AlN (0001) surface, H-covered, neutral P atom on N's site, H on three top atoms in four, 1.00 nm² cell by rev-vdW-DF2//r2SCAN+rVV10 (remark: r2SCAN+rVV10 missed its lab check) → segregation energy from the sixth atomic layer to the fourth atomic layer (negative if favourable) -0.50 eV